Task: estimate the r2SCAN meta-GGA result for vaterite-type YBO3 in C2/c.
Answer: elastic constant C11 273 GPa, elastic constant C12 98.5 GPa, elastic constant C13 128 GPa, elastic constant C22 271 GPa, elastic constant C23 131 GPa and elastic constant C33 342 GPa

Task: estimate the r2SCAN+rVV10 result for Ni2Te3 in R-3m.
Answer: absorption cross section per particle volume (C_abs/V) for a small sphere immersed in water, 400 to 700 nm 23 μm²/μm³ and absorption cross section per particle volume (C_abs/V) for a small sphere immersed in water, 700 to 1350 nm 4.0 μm²/μm³

Q: What does r2SCAN meta-GGA give for Ti4IrIn in C2/m?
A: The partial DOS of Ti 3d states at EF per eV and Ti atom is 0.67, the partial DOS of Ir 5d states at EF per eV and Ir atom is 0.38, the partial DOS of In 5s states at EF per eV and In atom is 0.036 and the partial DOS of In 5p states at EF per eV and In atom is 0.21.

Q: What does r2SCAN meta-GGA give for Ru-99 Mossbauer data on YRu2B2 in Fddd?
A: The Ru isomer shift δ (vs. Ru metal) is 0.02 mm/s, the e²qQ for Ru is 0.83 mm/s, the Ru-site Vzz is 10.7 ×10²¹ V/m² and the ruthenium electric field gradient (EFG) asymmetry parameter is 0.72.